First-principles data

crystal & space group & system & functional & volume [Å³/atom] \\
\hline
rhombohedral V$_5$CN$_4$ & R$\bar{3}$m, rhombohedral & (11$\bar{2}$0)-plane biaxial strain: +1% & PBEsol & 9 \\